Computed values

| crystal | space group | method | computed band gap [eV] |
|---|---|---|---|
| BaTiNiAs2 | I-4m2 | PBEsol+SOC | 0.00 |